CuZn5SiO8 in Immm, orthorhombic; SevenNet-0 (machine-learned potential); B_0: 148 GPa